Calculated properties

gaseous GeCl3(OMe), name: trichloro(methoxy)germane by binary-encounter-Bethe (BEB) theory on Hartree-Fock orbitals with an ωB97M-V threshold (remark: not checked against measurements) → total electron-impact ionization cross section at 100 eV 15.0 Å², total electron-impact ionization cross section at 200 eV 11.9 Å², total electron-impact ionization cross section at 500 eV 6.95 Å², total electron-impact ionization cross section at 1000 eV 4.20 Å²
polar orthorhombic Hf0.5Zr0.5O2 (space group 29) with a cation-site Ti fraction of 6.25%, (001) film at -3% biaxial strain, one quasi-random Hf15Zr15Ti2O64 cell, lowest unconstrained path found for polarization reversal in 32 formula units by r2SCAN+rVV10 → volume per cation site (at the transition state) 31.93 Å³, theoretical band gap (at the transition state) 3.47 eV
amorphous Ga2O3, O atom (neighbours Ga at 1.94 Å (which has 5 O), Ga at 1.97 Å (4 O), Ga at 2.03 Å (6 O), Ga at 2.06 Å (5 O)), defect-free, quenched sample 2, 1 eV broadening, energy scale calibrated to ZnO's measured peak by r2SCAN with a full core hole (remark: such values missed their lab check; a learned potential made the glass) → onset of the O K-edge absorption (where the cross-section reaches 0.25 Mb) 533.15 eV, centroid of the O K-edge absorption (over 528 to 548 eV) 539.03 eV, peak energy of the O K-edge absorption (1st of 2 peaks) 535.0 eV, peak energy of the O K-edge absorption (2nd of 2 peaks) 539.8 eV
zinc-blende AlAs (F-43m, cubic), Ag_Al center, with the pure elements as reservoirs by r2SCAN with HSE06 band edges + a polaron self-interaction correction (remark: not checked against measurements) → formation energy with Fermi level in mid gap 2.88 eV, most stable charge with Fermi level in mid gap -1 e
dissociative electron attachment to gas-phase HCOOH yielding H⁻ and O2CH, parent molecule: formic acid by B2GP-PLYP-D3(BJ)//ωB97X-D3(BJ) (remark: not checked against measurements) → thermochemical threshold energy at 0 K 4.27 eV
P-substituted RuAl(110) (one Al replaced in the terminating Al/Ru plane) by rev-vdW-DF2 (remark: this method missed its lab check on pure metals) → substitution energy (P taken from gaseous PH3 minus 3/2 H2, Al returned to solid Al) -0.99 eV, segregation energy (from the like site 4.2 Å deep, negative if this site is favored) -0.54 eV
the gas-phase dissociation TMDSO⁺ → CH3SiHOSiH(CH3)2⁺ (rearranged) + CH3, parent molecule: 1,1,3,3-tetramethyldisiloxane by ωB97M-V//ωB97X-D3(BJ) (remark: not checked against measurements) → dissociation energy at 0 K 0.69 eV
Al-doped anatase TiO2 with 2 Al substituting for Ti and 1 oxygen vacancy per 12 formula units, lowest arrangement found, stress-free, space group C2/m by HSE06 on r2SCAN+rVV10 geometries (remark: not checked against measurements) → theoretical band gap 4.28 eV
reaction Ru(dmbd)(CO)3(g) + 15 H2O(g) → Ru(s) + 9 CO2(g) + 20 H2(g), dmbd: 2,3-dimethylbutadiene by optB88-vdW//rev-vdW-DF2 (remark: this method missed its lab check, putting depositions too far uphill) → electronic reaction energy 5.98 eV, reaction free energy with each gas at 1 bar (200 °C) -4.04 eV, reaction free energy with each gas at 1 bar (300 °C) -5.39 eV, reaction free energy with each gas at 1 bar (400 °C) -6.80 eV
O_i in a-InGaZnO4 (quench rate 3 K/ps), charge 0, as a peroxide ion, with O bonded to Zn at 2.08 Å, Ga at 2.20 Å, Zn at 2.21 Å, and O bonded to Ga at 1.93 Å, In at 2.20 Å by r²SCAN (remark: a learned potential made the glass) → O-O bond length 1.486 Å, highest harmonic wavenumber of the defect's atoms, with the host held 865 cm-1, mean Bader charge of that O -0.71 e
bond-cleaving attack of HF, accompanied by H3PO4, on the Si–N bond of the Si3N4 cluster model Si(NH2)2(OH)-NHSiH3 in water, 3 further explicit waters, etchant at 1 mol/L, its parts already together, associative path by r2SCAN-D4/SMD//B3LYP-D4 (remark: this method missed its lab check; the change with temperature is unreliable; the vibrations don't confirm a saddle; probably overstates the barrier, as another protonated group would leave first; ωB97M-V's Si-N barriers are far below those from measured etch rates) → log10 of the Eyring rate per bond in s⁻¹ (80 °C, 1 mol/L of preassociated etchant) 3.4, log10 of the Eyring rate per bond in s⁻¹ (160 °C, 1 mol/L of preassociated etchant) 5.2
Cl-terminated Si0.5Ge0.5(100)-(2×1) surface with one Cl per dimer atom, etch step (*Si)SiCl3 + *Ge-Cl → *Si-*Ge + SiCl4(g), where the two that stay were already bonded before the step (SiCl4 leaving, with a neighbour's Cl; once the site has reacted with 2 HCl), 1.22 nm² cell by HSE06-D3(BJ)//r2SCAN+rVV10 with a ωB97M-V cluster correction (remark: not checked against measurements; includes the strain of a crowded layer; one random arrangement of the alloy) → reaction energy (to the adsorbed products, before desorption) 0.32 eV
Zn on Sn's site in free-standing monolayer 1T-SnSe2 by rev-vdW-DF2 (remark: depends on the cell's size; the same atoms are lower as another defect; such values missed their lab check) → transition level above valence band (+1/0) 0.54 eV, transition level below conduction band (+1/0) 0.17 eV, transition level relative to the vacuum level (+1/0) -5.63 eV
Hf2PbC MAX phase, (0001) top surface, current along [11-20], single crystal with fully diffuse surfaces by r2SCAN + a Boltzmann size-effect model (remark: not checked against measurements; its bulk resistivity comes from a calculation that missed its lab check) → square-wire resistivity at 295 K (5 nm wide) 27.0 μΩ cm, square-wire resistivity at 295 K (10 nm wide) 19.6 μΩ cm, square-wire resistivity at 295 K (20 nm wide) 15.8 μΩ cm
fluorinated monoclinic ZrO2(-111), with 18.0 F per nm², etch step *ZrF4 + HF(g) → *ZrF4-F + H (on 1 O) (HF splitting its H-F bond), at a site with one Zr that starts bonded to O at 1.97, O at 1.99, O at 2.24, F at 2.02, F at 2.07, F at 2.16 and F at 2.36 Å, 1.33 nm² cell by transition-state theory on rev-vdW-DF2//r2SCAN+rVV10 (remark: not checked against measurements; the surface is metastable, as it has a lower form) → log10 of the rate of crossing the barrier in s⁻¹ (from the gas at 1 Torr, per free site, 25 °C) -7.4, log10 of the rate of crossing the barrier in s⁻¹ (from the gas at 1 Torr, per free site, 250 °C) -3.3, log10 of the rate of crossing the barrier in s⁻¹ (from the gas at 1 Torr, per free site, 600 °C) -1.1, log10 of the rate constant of crossing the barrier in s⁻¹ (from the adsorbed state, 25 °C) -6.8, log10 of the rate constant of crossing the barrier in s⁻¹ (from the adsorbed state, 250 °C) 1.6, log10 of the rate constant of crossing the barrier in s⁻¹ (from the adsorbed state, 600 °C) 6.0
a single Rh adatom at a B step (with a triangular microfacet) of Cu(111) by transition-state theory on r2SCAN+rVV10 (remark: this method missed its lab check on barriers; the adatom is metastable, as it's lower once it enters or rearranges the surface; the prefactor is assumed, and may be tenfold off; only a scale, as the barrier is under 3 kT) → rate per path of descending the step by exchange (25 °C) 1.4e+12 s⁻¹, rate per path of descending the step by exchange (100 °C) 1.5e+12 s⁻¹, rate per path of descending the step by exchange (250 °C) 1.7e+12 s⁻¹, rate per path of descending the step by exchange (400 °C) 1.8e+12 s⁻¹
4H-SiC, O_C center, 4H polytype, charge 0, Cs symmetry, atom: the defect's O, with 2 Si as neighbours by r²SCAN → bond angle Si-O-Si 141 degrees
HN(CH3)2 adsorbed on Si-terminated tetragonal MoSi2(112) precovered with 2.4 N(CH3)2 per nm², 1.24 nm² cell by optB88-vdW//rev-vdW-DF2 (remark: the same calculation in rev-vdW-DF2 missed its lab check on clean surfaces) → adsorption energy (negative if bound) -1.36 eV, change in adsorption energy from the clean surface (positive if weaker) 0.06 eV
bare α-Al2O3 (0001) substrate, surface O atom (bonded to 5 Al; 2.2 Å below the adsorbate-free surface's top heavy atom; one of 2 alike) beside reacted InMe3 (split into CH3In (on O) and 2 × CH3 (on Al)), coverage 0.73 per nm² by HSE06 ΔSCF on r2SCAN+rVV10 geometries (remark: its lab check passed, but had no case like this; other products may be lower) → core-level O 1s binding energy (from the vacuum level of the adsorbate-free surface, calibrated to one measured line) 535.61 eV, core-level O 1s binding-energy shift (relative to the substrate's own line) 0.38 eV
Si(100)-2×1 covered by OH and H (one each per dimer), same-side OH arrangement along the dimer row, reaction O-H* + MoO2Cl2 → O-MoO2Cl* + HCl (first ligand exchange), 1.18 nm² cell by transition-state theory on HSE06-D3(BJ)//r2SCAN+rVV10 with a ωB97M-V cluster correction (remark: r2SCAN+rVV10 missed its lab check on barriers) → log10 of the rate of crossing the barrier in s⁻¹ (from the gas at 1 Torr, per free site, 200 °C) 4.2, log10 of the rate of crossing the barrier in s⁻¹ (from the gas at 1 Torr, per free site, 300 °C) 3.5, log10 of the rate of crossing the barrier in s⁻¹ (from the gas at 1 Torr, per free site, 400 °C) 3.0, log10 of the rate constant of crossing the barrier in s⁻¹ (from the adsorbed state, 100 °C) 4.5, log10 of the rate constant of crossing the barrier in s⁻¹ (from the adsorbed state, 200 °C) 6.3, log10 of the rate constant of crossing the barrier in s⁻¹ (from the adsorbed state, 300 °C) 7.4
monoclinic HfO2, Si_Hf-H_i, charge +1, C1 symmetry, local vibrational mode: the 5th highest of 6, mainly a stretch of O-Si by r²SCAN (remark: may lie within the host's longitudinal optical band) → share of the mode's kinetic energy (on an O 1.66 Å from the defect's Si) 0.41, share of the mode's kinetic energy (on the defect's Si) 0.38, share of the mode's kinetic energy (on an O 1.69 Å from the defect's Si) 0.06, share of the mode's kinetic energy (on an O 1.64 Å from the defect's Si) 0.02
amorphous multicomponent oxide with In, Ga and Zn cations in a mole ratio of 1:3:2, O atom (of a hydroxyl; neighbours Ga at 2.01 Å (which has 5 O), Zn at 2.14 Å (4 O), In at 2.33 Å (6 O); H at 0.985 Å; 0.98 Å from the defect) at interstitial H (charge +1; as a hydroxyl; nearest metals Ga at 2.5 Å, Zn at 2.7 Å, In at 2.8 Å, Ga at 3.4 Å and Ga at 3.4 Å) by HSE06 ΔSCF on r2SCAN geometries (remark: a learned potential made the glass; without the cell's charged background, about 0.2 eV higher per unit of positive charge) → core-level O 1s binding-energy shift (relative to its element's mean in the defect-free film) 1.98 eV
CdTe (F-43m, cubic), four-layer ABAB-stacked (hexagonal) inclusion on (111), both faces together by PBEsol on r2SCAN geometries (remark: not checked against measurements) → fault energy 23.9 mJ/m²
P impurity at the bcc Mo Σ9 (114)[1-10] symmetric tilt GB, substituting for Mo, 1.19 solute atoms per nm² by PBEsol + Landauer transport (remark: the same calculation in r2SCAN missed its lab check on pure metals' clean boundaries; may not be converged) → specific resistance added to the clean boundary's -0.033 fΩ m², specific resistance 0.806 fΩ m², mean electron reflection probability 50.6 %, Landauer conductance per area 0.6279 ×10¹⁵ S/m²